* monoclinic Y3GaSc6N10 in #6: AM05 (remark: doubtful: it includes the strain energy of another functional's geometry) ΔE_mix vs. C2/m Y2Sc3N5 and C2/m Ga2Sc3N5 21.70 meV per atom
* monoclinic YGaSc3N5 in #8: PET-MAD-S 1.6 (machine-learned potential) ΔE_mix vs. C2/m Y2Sc3N5 and C2/m Ga2Sc3N5 28.19 meV per atom